Within HSE06@PBE, an atomically thin sheet of ordered MoSe0.5S1.5 is found to have a calculated band-gap energy of 2.1 eV.